Simulation summary

Cu3IrHgMg in R3m; PET-MAD-S 1.6 (machine-learned potential); highest Γ-point phonon frequency of the simulation cell 320.8 1/cm; alloy formation enthalpy from the R-3m parent compounds Mg2IrCu3 and Hg2IrCu3 -39.95 meV per atom
Mn3BeSe4 in Cm; r²SCAN; highest Γ-point phonon frequency of the simulation cell 502.9 1/cm; largest atomic spin magnetic moment 4.345 μ_B
Al2Ni in Fm-3m; GGA-PBEsol; highest Γ-point phonon frequency of the simulation cell 336.0 1/cm
CdMgS2 in I-42d; LDA+U; highest Γ-point phonon frequency of the simulation cell 359.5 1/cm